Calculated properties

RPBE run on Si dangling bond with two Si and one O back bonds near the Si(001)/Al2O3 interface, 0.6 Å into the Si from interface 2, the lower (001) face of Si against Al2O3, total charge 0, reaction: Si-H + H2O → Si-OH + H2 (remark: one path at one site in one model; not checked against measurements) finished: energy of the initial state relative to the neutral passivated site alone and H2O in the gas = 0.04 eV, energy of the transition state relative to the neutral passivated site alone and H2O in the gas = 1.20 eV, energy of the final state relative to the neutral passivated site alone and H2O in the gas = -0.18 eV
HISS run on Si₂Ge≡Ge• centre near the SiO2/relaxed Si0.5Ge0.5(001) interface, 0.5 Å into the Si0.5Ge0.5 from interface 2, total charge 0, reaction: Ge-H + H2O → Ge-OH + H2 (remark: one path at one site in one model; not checked against measurements) finished: energy of the initial state relative to the neutral passivated site alone and H2O in the gas = -0.10 eV, energy of the transition state relative to the neutral passivated site alone and H2O in the gas = 2.34 eV